When a (010) film of Pt5In (around 8 Å thick, {110} surface in the parent cubic setting, substitutional Rh on the outermost Pt sites) is calculated with DFT (r2SCAN) (remark: doubtful), the net magnetization is 0.41 Bohr magnetons per atom.
We ran DFT (r2SCAN) on a (11-20)-oriented surface of rhombohedral Zr6InC in R-3, #148 (slab thickness = 12.8 Å) and found that its surface formation energy is 1.75 J/m^2.
We ran DFT (PBEsol) on the (100) surface of Pd2Ni in I4/mmm (5.4 Å film) and found that its net magnetization is 0.54 Bohr magnetons per atom.
We ran hybrid DFT (HSE06) on a sheet of monoclinic TiMnS4 in P2/m, #10 (2 ML) and found that its E_vac − E_VBM is 6.00 eV.
We ran DFT (PBEsol) on neutral Sb on the Ni site in tetragonal CaNiSb2 in P4/nmm, #129 (relative to the pure elements, supercell of 32 atoms) and found that its defect formation energy is 1.68 eV.
We ran DFT (PBEsol) on the neutral Ti vacancy in trigonal Ba3Ti2SnO9 in P-3m1, #164 (30 atoms per supercell) (remark: doubtful: the cell isn't fully relaxed) and found that its net spin magnetisation per cell is 3.999 μ_B and its maximum local spin moment is 0.568 μ_B.
When Y2PtAg in P4/mmm is calculated with DFT (PBEsol), the mean atomic volume is 21.7 A^3/atom.
When a Cu-for-Pb substitution (site 3 of 3) in monoclinic Pb3Sn2S4Se in C2, #5 (1 in every 15 substituted) is calculated with PET-MAD-S 1.6 (machine-learned potential), the ΔE_sub is 0.95 eV.
When rhombohedral RaGa2Br6 in R3, #146 is calculated with r²SCAN+D3(BJ), the computed direct gap Eg,dir is 3.629 eV.
We ran DFT (r2SCAN) on a Cu-for-Zn substitution in hexagonal Nb4ZnSnC2 in P-6m2, #187 (1 in every 4 substituted) and found that its ΔE_sub is 0.71 eV.
When the neutral Al vacancy in tetragonal MnCo2Al in P4/mmm, #123 (32 atoms per supercell) is calculated with r²SCAN+rVV10, the near-Fermi-level density of states (DOS, window half-width ≈ 0.4 eV) is 0.561 states/eV per atom, the spin polarization near EF is 2.60 %, the net spin magnetisation per cell is 43.49 μ_B and the maximum local spin moment is 3.212 μ_B.
When rhombohedral Ca2LaAg2Ge2 in R-3m, #166 is calculated with DFT (PBEsol), the minimum optical phonon frequency ω_min at the Γ point (imaginary modes negative) is 44.30 cm-1.
When a (110)-oriented surface of tetragonal HfNbMn2 in P4/mmm, #123 (slab thickness = 6.5 Å) is calculated with hybrid DFT (HSE06), the computed energy gap is 0.00 eV.
We ran hybrid DFT (HSE06) on neutral Sr on the Zn site (4-fold site) in tetragonal Sr2Zn3SnGe4 in P-4m2, #115 (30 atoms per supercell) and found that its near-Fermi-level density of states (DOS, window half-width ≈ 0.4 eV) is 0.208 states/eV per atom.
We ran hybrid DFT (HSE06) on trigonal Ru3Pt2Ni in P3m1, #156 (remark: doubtful: it includes the strain energy of another functional's geometry) and found that its formation energy is 0.12 eV per atom.
We ran vdW-DF2 on the (100) surface of Co4Ni in C2/m (10.6 Å film) and found that its near-Fermi-level density of states (DOS, window half-width ≈ 0.2 eV) is 1.108 states/eV per atom, its spin polarization near EF is -74.12 % and its maximum local spin moment is 1.846 μ_B.